Calculated properties

PBEsol run on NiPd3Au3Al [C2] finished: atomic volume = 14.8 Å³/atom
revTPSS run on hexagonal RuHfGe [P-6m2] finished: atomic volume = 16.2 Å³/atom
HISS run on Co3CuIn2 [P3m1] finished: magnetic moment per atom = 1.00 μ_B/atom
r2SCAN run on cubic AlCr [Fd-3m], under biaxial strain of +1.5% in the (110) plane finished: maximum atom-resolved spin moment = 2.954 μB, orbital moment of the most magnetic element = -0.013 μB, E(ε) − E(0) = 4.966 meV atom⁻¹, average of the two in-plane principal stresses (tension taken as positive) = 3.719 GPa